Calculated properties

At the DFT (r2SCAN) level, triclinic CaNb2S6 in P1, #1 shows a max. atomic moment of 0.22 μ_B, a magnetization of 0.00 T, an absolute value of the spin polarization at E_F of 0.00 % and a ferromagnetic stabilization energy relative to the lowest competing magnetic order of -4 meV per magnetic atom.
According to r2SCAN+rVV10, rhombohedral Co2Te3 in R-3, #148 has a ΔH_f of -0.14 eV atom⁻¹.
According to DFT (PBEsol), hexagonal La2Mn3Pd9P4Te3 in P-6, #174 has a cell volume per atom of 17.4 Å³ per atom.
At the r2SCAN+rVV10 level, orthorhombic MgMnFeS3 in Pnma, #62 shows a ΔH_f of -1.00 eV atom⁻¹.